First-principles data

We ran DFT-PBEsol on ordered Sn$_{0.375}$Si$_{0.125}$Ge$_{0.5}$ (space group Amm2, #38) (biaxially strained by +1% in the (100) plane) and found that its density of states N(E) averaged over approximately E$_{F}$ ± 0.2 eV is 0.092 states/eV per atom, its energy difference ΔE with respect to the unstrained lattice is 1.815 meV atom⁻¹ and its half-trace of the in-plane stress tensor (compression negative) is 1.081 GPa. We ran DFT-PBEsol on L12 Pd$_{3}$Ti (biaxially strained by -0.75% in the (111) plane) (remark: doubtful: the average over energy may be far from the value at the Fermi level itself, and can even change the other way) and found that its density of states N(E) averaged over approximately E$_{F}$ ± 0.2 eV is 0.539 states/eV per atom. When hexagonal dicobalt germanide is calculated with r2SCAN+rVV10, the density of states N(E) averaged over approximately E$_{F}$ ± 0.2 eV is 0.872 states/eV per atom. We ran r2SCAN+SOC on HfPt$_{2}$ (space group Cmcm, #63) and found that its density of states N(E) averaged over approximately E$_{F}$ ± 0.2 eV is 0.643 states/eV per atom. We ran DFT-HSE06 on AuTa$_{2}$Zr$_{2}$ (space group I4/mmm, #139) and found that its density of states N(E) averaged over approximately E$_{F}$ ± 0.2 eV is 0.706 states/eV per atom. When CaP$_{4}$Pd$_{2}$ (space group I4/mmm, #139) (in the BaPd$_{2}$P$_{4}$ lattice) is calculated with DFT-r2SCAN, the density of states N(E) averaged over approximately E$_{F}$ ± 0.2 eV is 0.252 states/eV per atom. When AlIr$_{2}$Ti (space group Fm$\bar{3}$m, #225) is calculated with DFT-HSE06, the density of states N(E) averaged over approximately E$_{F}$ ± 0.2 eV is 0.850 states/eV per atom and the ⟨v$_{F}$⟩ is 2.634 10⁵ m/s. When ordered Ga$_{1.5}$Al$_{0.5}$NP (space group P3m1, #156) (in the Ga$_{3}$AlN$_{2}$As$_{2}$ lattice) is calculated with DFT-r2SCAN, the density of states N(E) averaged over approximately E$_{F}$ ± 0.2 eV is 0.059 states/eV per atom. We ran rVV10 on ordered ZrSSe$_{0.5}$Te$_{0.5}$ (space group P3m1, #156) (biaxially strained by +1% in the (0001) plane) and found that its density of states N(E) averaged over approximately E$_{F}$ ± 0.2 eV is 0.280 states/eV per atom, its energy difference ΔE with respect to the unstrained lattice is 1.732 meV atom⁻¹ and its half-trace of the in-plane stress tensor (compression negative) is 1.011 GPa. We ran BEEF-vdW on Au$_{3}$Zn (space group P4/mmm, #123) and found that its density of states N(E) averaged over approximately E$_{F}$ ± 0.2 eV is 0.287 states/eV per atom and its ⟨v$_{F}$⟩ is 11.23 10⁵ m/s. When Al$_{5}$MoTi$_{2}$ (space group I4/mmm, #139) is calculated with DFT (LDA), the density of states N(E) averaged over approximately E$_{F}$ ± 0.2 eV is 0.700 states/eV per atom. We ran DFT-PBEsol on CGeSi$_{2}$ (space group P$\bar{4}$m2, #115) ([100] axis strained uniaxially by -0.5%) and found that its density of states N(E) averaged over approximately E$_{F}$ ± 0.2 eV is 0.127 states/eV per atom, its energy difference ΔE with respect to the unstrained lattice is 0.084 meV atom⁻¹ and its axial stress under uniaxial loading (tensile positive) is -0.434 GPa. When BaRh3Ga2 (space group P6/mmm) is calculated with SOGGA, the density of states N(E) averaged over approximately E$_{F}$ ± 0.2 eV is 0.450 states/eV per atom. We ran MS-PBEl on InMgSc$_{2}$ (space group Fm$\bar{3}$m, #225) and found that its density of states N(E) averaged over approximately E$_{F}$ ± 0.2 eV is 0.825 states/eV per atom and its ⟨v$_{F}$⟩ is 2.637 10⁵ m/s. We ran DFT-r2SCAN on Fe$_{3}$Ge$_{2}$MnNi$_{2}$ (space group Fmmm, #69) and found that its density of states N(E) averaged over approximately E$_{F}$ ± 0.2 eV is 0.673 states/eV per atom, its spin polarization P close to the Fermi level is -24.76 % and its largest local magnetic moment (spin contribution) is 3.238 μB. We ran DFT-PBEsol on AlLa$_{3}$ (space group Pm$\bar{3}$m, #221) and found that its density of states N(E) averaged over approximately E$_{F}$ ± 0.2 eV is 1.283 states/eV per atom, its ⟨v$_{F}$⟩ is 3.358 10⁵ m/s, its G$_{Hill}$ is 22.81 GPa, its polycrystalline Young's modulus (Hill) is 58.24 GPa, its C$_{11}$ is 64.57 GPa and its C$_{12}$ is 32.84 GPa. We ran DFT-HSE06 on Sc2AsTe (space group P63/mmc) and found that its density of states N(E) averaged over approximately E$_{F}$ ± 0.2 eV is 0.440 states/eV per atom. We ran DFT-PBEsol on Hf$_{2}$PdPt (space group Cmmm, #65) (in the Ti$_{2}$PtPd lattice) and found that its density of states N(E) averaged over approximately E$_{F}$ ± 0.2 eV is 0.674 states/eV per atom and its ⟨v$_{F}$⟩ is 6.190 10⁵ m/s. When BaLaTe$_{2}$ (space group R$\bar{3}$m, #166) (biaxially strained by -1% in the (0001) plane) is calculated with vdW-DF-cx, the density of states N(E) averaged over approximately E$_{F}$ ± 0.2 eV is 0.478 states/eV per atom, the ⟨v$_{F}$⟩ is 5.461 10⁵ m/s, the energy difference ΔE with respect to the unstrained lattice is 1.213 meV atom⁻¹ and the half-trace of the in-plane stress tensor (compression negative) is -0.521 GPa. When Ta$_{5}$Zn (space group P$\bar{6}$2m, #189) is calculated with OFR2, the density of states N(E) averaged over approximately E$_{F}$ ± 0.2 eV is 1.331 states/eV per atom. When Pd3In (space group Pm-3m) is calculated with DFT-PBEsol, the density of states N(E) averaged over approximately E$_{F}$ ± 0.2 eV is 0.828 states/eV per atom and the ⟨v$_{F}$⟩ is 3.502 10⁵ m/s. When LaIrP (space group P63/mmc) is calculated with DFT-r2SCAN (remark: doubtful: the average over energy may be far from the value at the Fermi level itself, and can even change the other way), the density of states N(E) averaged over approximately E$_{F}$ ± 0.2 eV is 0.795 states/eV per atom. We ran optB88-vdW on SrMgLa2 (space group Fm-3m) and found that its density of states N(E) averaged over approximately E$_{F}$ ± 0.2 eV is 1.045 states/eV per atom and its ⟨v$_{F}$⟩ is 3.238 10⁵ m/s. We ran MS1 on Ta4NbW5 (space group P4/mmm) and found that its density of states N(E) averaged over approximately E$_{F}$ ± 0.2 eV is 0.658 states/eV per atom.